| Crystal | Case | Functional | Remark | Result |
|---|---|---|---|---|
| SiO2 on (1-100)-oriented SiC (4H polytype) | C atom (bonded to 1 C at 1.33 Å and 3 Si at 1.97 to 1.99 Å; bonded to the added C; 0.2 Å into the 4H-SiC from the interface) at interstitial C (charge 0; 1.0 Å into the amorphous SiO2 from the interface) in a stack | PBEsol ΔSCF on HSE06 geometries | atoms' shifts narrowly missed their lab check; one small model of the interface; includes a wider rearrangement of the stack; atoms move off their sites | C 1s BE shift (reference: mean peak position inside defect-free 4H-SiC) 2.23 eV; initial-state term of the C 1s XPS chemical shift, measured from the mean peak position within the 4H-SiC of the defect-free model 1.72 eV; core-hole screening component of the carbon 1s XPS shift from the mean peak position inside the 4H-SiC without the defect 0.51 eV |
| SiH3SiHSiH3_ad on the Si termination of tetragonal WSi2(112) already bearing Br adatoms at an areal density of 6.4 nm⁻² | 1.24 nm² cell | RPBE//rev-vdW-DF2 | the same calculation in rev-vdW-DF2 missed its lab check on clean surfaces; the surface itself rearranges; the layer rearranges into a higher form than its reference, and a lower one may exist; the layer has a lower arrangement that the search missed | formation energy relative to SiH4(g) and H2(g) 1.20 eV; shift in adsorption energy vs. the clean surface (positive if weaker) 1.51 eV |